Calculated properties

A substitutional F impurity at the C site neighboring a vacancy on the C sublattice in 4H-SiC (4H polytype, charge +3, C1 symmetry, atom: the defect's F, with 2 Si as neighbours) was studied in HSE06 at r2SCAN's lattice, where its highest local vibrational mode (LVM) frequency with only this atom allowed to move equals 315 cm^-1.